compound, space group, theory, calculated band gap with spin-orbit coupling [eV]
MoPd₈Pt₂, P1̄, r2SCAN, 0.00
AcNiH₄, P2₁/m, r2SCAN, 0.00
Ta₂Te₃S, P1̄, HSE06, 0.00
SrHfP₂, R3m, HSE06, 0.00
Zr₃Au₄Ge₂, P6̄2m, r2SCAN, 0.00
Sr₂Au₂Zn, C2/m, r2SCAN, 0.00
Au₂Zn₃Al, Cmcm, r2SCAN, 0.00
LiTl₃U₂S₆, C2/m, r2SCAN+rVV10, 0.09
CsTl₅Bi₂, Immm, r2SCAN+rVV10, 0.00
Bi₂CoPtO₈, Cmmm, r2SCAN+U, 0.07
Au₂SnTe, P2₁/m, HSE06, 0.00
La₅Pb₃Se, P6₃/mcm, r2SCAN, 0.00
Mg3AgBi, P21/m, HSE06, 0.00
HfMn₂Pd₉, P4/mmm, r2SCAN, 0.00
CaPd₁₂Sn₃, P4/mmm, r2SCAN, 0.00
Y₂GeSb, Cmcm, r2SCAN+rVV10, 0.00
NiGePoO, P4/nmm, r2SCAN+rVV10, 0.00
Mg₄AuBi, Pmc2₁, HSE06, 0.00
Ta₂Fe₃Ru, P6₃/mmc, r2SCAN, 0.00
Hf6GeSb2, P-62m, r2SCAN, 0.00
PtSnGe, F-43m, r2SCAN, 0.00
Ac₄GaCl₅, Immm, HSE06, 0.00
BaAuZn, P6₃/mmc, r2SCAN, 0.00
W₂Pd₉Cu, P4/mmm, r2SCAN, 0.00
Cu₄Au₄Zn₃, Immm, r2SCAN, 0.00
Ca₂AuAs, Amm2, HSE06, 0.00
Ni₂GeTe, Pmmn, HSE06, 0.00
LaRhIrSnP, P4/nmm, HSE06, 0.00
Sc3Ag4Sn4, Immm, r2SCAN, 0.00
Ti₃WCu₂, P4/mmm, r2SCAN, 0.00
ZrPtP, P-6m2, r2SCAN, 0.00
MgSnP₁₄, Pnma, HSE06, 2.00